Simulation summary

compound & space group & method & mean electron mass [electron masses] \\
\hline
ordered CsMgBr₁.₅I₁.₅ & P6̄m2, #187 & DFT-PBEsol & 0.28 \\